With optB88-vdW, we obtain for tetragonal VCoGe<sub>2</sub> in P4/nmm, tetragonal (+1% biaxial strain in the (001) plane, other dimensions held) an average DOS within approximately ±0.2 eV of the Fermi level of 0.836 states/eV per atom, a strain energy E<sub>s</sub> of 2.944 meV atom⁻¹ and a mean in-plane stress (negative in compression) of 3.072 GPa.
With PBEsol, we obtain for tetragonal PbZnS<sub>2</sub> in P4/mmm, tetragonal an average DOS within approximately ±0.2 eV of the Fermi level of 0.197 states/eV per atom and a Fermi velocity averaged over the Fermi surface of 7.729 10⁵ m/s.
Calculations on rhombohedral Pt<sub>2</sub>AgIn<sub>4</sub> in R-3m, rhombohedral with HSE06 yield an average DOS within approximately ±0.2 eV of the Fermi level of 0.343 states/eV per atom.
Calculations on monoclinic YIrIn in C2/m, monoclinic (on the lattice of YCoIn) with PBEsol yield an average DOS within approximately ±0.2 eV of the Fermi level of 0.641 states/eV per atom.
With r2SCAN, we obtain for TiC in P63/mmc an average DOS within approximately ±0.2 eV of the Fermi level of 0.238 states/eV per atom, a Fermi velocity averaged over the Fermi surface of 4.438 10⁵ m/s, a shear modulus (VRH average) of 148.6 GPa, a Young's modulus (Voigt–Reuss–Hill average) of 369.5 GPa, an energy relative to the rock-salt phase of 448.9 meV atom⁻¹ and a Poisson's ratio ν<sub>H</sub> in the Hill approximation of 0.243. In experiments on TiC (Fm-3m), the Poisson's ratio is 0.187. In experiments on TiC (cubic, Fm-3m), the Young's modulus is 448 GPa. In experiments on TiC (face centered cubic, Fm-3m), the shear modulus is 186 GPa.
Calculations on cubic UNi<sub>4</sub>Al in F-43m, cubic with r2SCAN+rVV10 yield an average DOS within approximately ±0.2 eV of the Fermi level of 1.188 states/eV per atom.
With LDA, we obtain for orthorhombic Cr<sub>4</sub>CoNiB<sub>4</sub> in Pmmm, orthorhombic (+2% biaxial strain in the (100) plane) an average DOS within approximately ±0.2 eV of the Fermi level of 0.704 states/eV per atom.
Calculations on monoclinic CuPbS<sub>3</sub> in P2<sub>1</sub>/m, monoclinic with r2SCAN (remark: doubtful: the cell's symmetry or starting geometry may have kept it from a lower structure) yield an average DOS within approximately ±0.2 eV of the Fermi level of 0.467 states/eV per atom.